First-principles data

Compound  System  Functional  Remark  C_Q(¹⁷O) [MHz]  EFG asymmetry parameter η
amorphous 1:4:1 indium-gallium-zinc oxide  O atom (bonded to 2 Ga and 1 Zn; 3.91 Å from the defect) at interstitial H (charge +1; as a hydroxyl; nearest metals Ga at 2.3 Å, Ga at 2.4 Å, Ga at 2.7 Å, Ga at 3.0 Å and Ga at 3.0 Å)  DFT (r2SCAN)  such values missed their lab check; a learned potential made the glass  4.37  0.82
In-Zn-O in the amorphous phase (In:Zn at. ratio 2:1)  O atom (neighbours In at 2.09 Å (which has 6 O), In at 2.19 Å (6 O), In at 2.25 Å (5 O); 2.56 Å from the defect) at interstitial H (charge -1; as H on metal; nearest metals In at 1.8 Å, In at 1.9 Å, Zn at 2.6 Å, In at 3.2 Å and Zn at 3.5 Å)  HSE06 on r²SCAN geometries  such values missed their lab check; a learned potential made the glass; usually not the lowest form at this charge  4.07  0.36